DFT results

Compound; Symmetry; Case; Functional; Remark; Surface energy [J/m2]
Al1 Mo1 Ta1 W1 (111) surface; Pmmm; -; r2SCAN meta-GGA; -; 3.0
La1 Rh2 Si2 (104) surface; I4/mmm; -; r2SCAN meta-GGA; -; 1.5
C15b HfNi5 (331) surface; -; -; r2SCAN meta-GGA; -; 2.6
Cu3 La3 Sb4 (310) surface; I-43d; -; r2SCAN meta-GGA; may be polar; 1.0
N7 Sc2 Ti6 (100) surface; Fm-3m; -; DFT (PBEsol); -; 1.6
Ga1 In1 Ti6 (221) surface; Pm-3; -; DFT (PBEsol); -; 2.1
Ca3 Sn1 Te4 (100) surface; Pm-3m; -; r2SCAN meta-GGA; -; 0.3
ScZrCu2As3; P21/m; (11-3) surface; r2SCAN meta-GGA; -; 0.7
Cl32 Cs15 I16 Na1 Pd8 (010) surface; Cm; -; r2SCAN meta-GGA; perhaps lowered by a distortion; 0.4
Al5Si18C20PN4; P1; (102) surface; r2SCAN meta-GGA; may be polar; 3.4
Fe2Co4PdPt8Al; P4/mmm; (001) surface; r2SCAN meta-GGA; perhaps lowered by a distortion; 1.8
In4 Mg3 Se9 (20-3) surface; C2; -; r2SCAN+rVV10; -; 0.7